{"formula": "VRe₇GeSi₁₃", "sg": "Cm, no. 8", "xc": "PBE", "largest on-site spin moment [Bohr magnetons]": 0.360}
{"formula": "Be4La2YScO10", "sg": "P1", "case": "-1% uniaxial strain along [001]", "xc": "TPSS", "theoretical smallest valence-to-conduction band gap at the same k-point [eV]": 4.462}
{"formula": "rutile SnO2", "sg": "P42/mnm", "case": "+1.5% biaxial strain in the (001) plane", "xc": "PET-OMat-S (machine-learned potential)", "lowest optical phonon frequency at Γ (imaginary shown as negative) [cm^-1]": 103.3}
{"formula": "In₈Te₂Se₅S", "sg": "P3m1, no. 156", "xc": "HSE06@PBE", "theoretical smallest valence-to-conduction band gap at the same k-point [eV]": 0.770}